GGA-PBE run on intermetallic SrMgCd2 [Cmcm], wavelength: 300, thickness: 10 finished: smallest eigenvalue of the plasma frequency tensor = 3.77 eV, 300 nm reflectivity = 52 %, LSPR quality factor −ε′/ε″ (λ = 300 nm) = 0.84, color coordinate L* = 89, CIELAB a* = 2, b* = 6
GGA-PBEsol run on LiMg2Ga [Fm-3m] finished: line resistivity at 8 nm linewidth and 300 K (square cross-section) = 50.9 μΩ cm
r²SCAN run on N3NbO2Ti2 [Cmcm] finished: magnetic moment = 0.0 μB per atom
r2SCAN+rVV10 run on AsO6Sb3 [P-1] finished: formation enthalpy = -1.4 eV/atom
r2SCAN+rVV10 run on MgIr2Al2 [I4/mmm] finished: solar absorptivity of a planar surface = 49 %, plasma frequency anisotropy ωp,mid/ωp,max along the principal axes = 1, spectrally averaged (400–700 nm) volume-normalised absorption of a small nanosphere in water = 12.8 μm² per μm³
rev-vdW-DF2 run on Cl2InNO2 [Imm2] finished: formation enthalpy = -0.8 eV/atom
GGA-PBEsol run on LiRh2Al [Fm-3m] finished: electrical resistivity at 300 K = 7 μΩ cm
r²SCAN run on matlockite-type barium hydride chloride finished: crystal density = 4.12 g cm⁻³, formation energy ΔEcp relative to the most competing phases = -42 meV per atom, E_coh = 3.75 eV/atom [observed: density = 4.08 g/cm³ (PbClF type, 298 K)]
HSE06+D3 run on ClCs2NO2 [Pmm2] finished: calculated band-gap energy = 4.1 eV
PBEsol, with HSE06's band energies run on PbI2 [P63/mmc], carriers: electrons finished: relative contribution of acoustic phonons to the electron resistivity = 0.0 %, conduction-band density-of-states mass from the HSE06 band structure = 1.17 m0
r2SCAN+rVV10 run on thallium chloride (TlCl) [Cmcm] finished: calculated offset of the lowest direct gap above the band gap Eg in a free-standing single layer = 0.00 eV, depth of the highest occupied state below the vacuum level in an isolated layer = 5.69 eV, vacuum-level shift from one side of a freestanding layer to the other = 0.00 eV, calculated band gap shift of the free-standing single layer relative to the bulk = 1.30 eV, net sheet magnetisation of a free-standing layer = 0 μB per nm²
HSE run on NaCuS (sodium copper sulfide) [Pnma] finished: calculated band-gap energy = 2.5 eV
r²SCAN run on BaBiPo2Te [P21/m], wavelength: 633, thickness: 10 finished: smallest eigenvalue of the plasma frequency tensor = 0.12 eV, plasma frequency anisotropy ωp,mid/ωp,max along the principal axes = 0.95, 633 nm reflectivity = 63 %, LSPR quality factor −ε′/ε″ (λ = 633 nm) = 0.55, color coordinate L* = 83, CIELAB a* = -3
r2SCAN+rVV10 run on Tl2I4O3 [P-1] finished: volume = 28 Å³/atom
r2SCAN, of the electrons alone, at long wavelengths run on ClF7Hf2 [Pm] finished: refractive index anisotropy (Δn) = 0.105, refractive index = 1.571
r²SCAN run on NaScMo2O8 (sodium scandium molybdenum oxide) [P-3m1] finished: electronic dielectric permittivity εel (r2SCAN meta-GGA) = 3.33